First-principles data

## Ga3PtPd2Mg3 [P-62m]
r2SCAN results
N(EF) with SOC: 0.26 per eV per atom

## Cu6Au5Zn [Immm]
r2SCAN results
N(EF) with SOC: 0.28 per eV per atom

## PdHf2Si2 [Immm]
r2SCAN results
N(EF) with SOC: 0.47 per eV per atom

## Zr2UY3N6 [C2/m]
r2SCAN results
N(EF) with SOC: 0.35 per eV per atom